Calculated properties

Ge4SeS3 (space group P-1), vanadium (V, which isn't a vacancy) on Ge's site, an ordered alloy, on the 2i site with 3 S neighbours at a mean 2.44 Å / HSE06 (remark: this charge state isn't settled) / nearest-neighbour V–S distance, charge state 0 2.47 Å / displacement of V from the lattice site in charge state 0 0.73 Å / nearest-neighbour V–S distance, charge state -1 2.46 Å / displacement of V from the lattice site in charge state -1 0.79 Å